Calculated properties

We ran PBEsol on AgCuMg2K2Se4 (P-1) (remark: doubtful: the cell and its end members may not have kept one structure) and found that its ΔE_mix vs. P2/c KMgCuSe2 and P2/c KMgAgSe2 is -0.744 meV per atom.